First-principles data

r2SCAN ΔSCF gives an In atom (neighbours O at 2.10, 2.15, 2.21, 2.26 and 2.29 Å; H at 1.85 Å; nearest metal In at 3.07 Å; 1.85 Å from the defect) at interstitial H (charge -1; as H on metal; nearest metals In at 1.8 Å, In at 1.9 Å, In at 2.6 Å, Zn at 3.2 Å and In at 3.6 Å) in InGaZnO4 (amorphous, quench rate = 270 K/ps) (remark: not checked against measurements; a learned potential made the glass; usually not the lowest form at this charge; without the cell's charged background, about 0.2 eV higher per unit of positive charge) a core-level In 3d binding-energy shift (relative to its element's mean in the defect-free film) of 0.22 eV.